At the WC level, Ca3SnS (No. 221) (remark: doubtful: it includes the strain energy of another functional's geometry) shows a heat of formation of -1.16 eV per atom.
According to PBEsol, Ti2TaNbO8 (No. 30) has a heat of formation of -2.92 eV per atom.
At the revPBE level, NbIrAl2 (I-4m2) shows a heat of formation of -0.48 eV per atom.
According to optB88-vdW, GeTaCSn (No. 25) (remark: doubtful: it includes the strain energy of another functional's geometry) has a heat of formation of 0.56 eV per atom.
According to rSCAN, Al4Bi2AsSb (No. 111) has a heat of formation of -0.18 eV per atom.
According to SevenNet-0 (machine-learned potential), AgBiO2 (No. 12) has a heat of formation of -0.83 eV per atom.
At the PBEsol level, NaH2PO3Te (No. 8) shows a heat of formation of -1.39 eV per atom.
According to PET-OMAD-S (machine-learned potential), In7As6Sb (I-4m2) has a heat of formation of -0.17 eV per atom.